When InScY₂C [P4/mmm] is calculated with r²SCAN, the field gradient Vzz (Y) is -19.6 ×10²¹ V/m², the field gradient's asymmetry (Y) is 0.01, the field gradient Vzz (Sc) is -11.9 ×10²¹ V/m², the field gradient's asymmetry (Sc) is 0.00, the quadrupole coupling size (Sc) is 63.4 MHz and the highest NQR line (Sc) is 13.6 MHz.

We ran r²SCAN on Cu₅Sc₆Si [Cmmm] and found that its wavelength (dip in reflectance) is 440 nm and its reflectance (dip in reflectance) is 36 %.

When NiSr₂TeO₆ [I4/m] is calculated with r2SCAN+U, the quadrupole coupling size (Ni) is 5.50 MHz, the highest NQR line (Ni) is 2.75 MHz, the field gradient Vzz (Te) is 1.06 ×10²¹ V/m² and the field gradient's asymmetry (Te) is 0.00.

We ran r²SCAN on Zr4Nb3 [P21/m] and found that its interband ε2 (3 eV) is 16 and its interband ε2 (5 eV) is 12.

When YbCaK₂P₂ [P4̄m2] is calculated with r2SCAN+rVV10 shifted to the HSE06 gap, the calculated onset above band gap is 0.08 eV, the onset of direct absorption at 10 per μm is 1.92 eV, the direct absorption at 589 nm is 13 per μm and the efficiency of an ideal solar cell 0.5 μm thick by direct absorption is 27.8 %.

When Zn₂Y₃Si₄ [C2/m] is calculated with r²SCAN, the elastic constant (C11) is 183 GPa, the elastic constant (C12) is 54.3 GPa, the elastic constant (C13) is 41.1 GPa, the elastic constant (C22) is 207 GPa, the elastic constant (C23) is 58.3 GPa and the elastic constant (C33) is 201 GPa.

We ran r²SCAN on GaCuLa [P6̄m2] and found that its plasma frequency is 2.98 eV, its rms Fermi velocity is 4.00 ×10⁵ m/s, its resistivity times mean free path is 26.2 ×10⁻¹⁶ Ω m², its lowest plasma frequency is 2.97 eV, its highest plasma frequency is 3.00 eV and its resistivity times mean free path along best axis is 21.8 ×10⁻¹⁶ Ω m².

When AuNi₄Nb [F4̄3m] is calculated with r²SCAN, the bulk modulus is 231 GPa.

We ran r2SCAN+rVV10 on In₂Ba₃Te₆ [C2/c] and found that its energy above hull is 52 meV/atom, its cohesive energy is 3.78 eV/atom, its density is 5.50 g/cm³ and its formation energy with spin-orbit coupling is -1.322 eV/atom.

When Ba₈As₄OF₂ [I4/mmm] is calculated with r2SCAN+rVV10 shifted to the HSE06 gap, the refractive index at 589 nm (across c) is 2.96 and the refractive index at 589 nm (along c) is 2.97.

When Ru₂Ta₂Zr [Cmcm] is calculated with r²SCAN, the unscreened plasma energy of free electrons is 4.02 eV, the least unscreened plasma energy over polarisations is 2.31 eV, the lowest plasmon is 15.54 eV, the sunlight absorbed by an opaque piece is 41 %, the daylight through a 10 nm film is 15 % and the width of hyperbolic range is 0.00 eV.

When ZnY₆Ge₂S₁₄ [P3] is calculated with r²SCAN, the electron mass (in the ab plane) is 1.3 m_e and the electron mass (along c) is 0.44 m_e.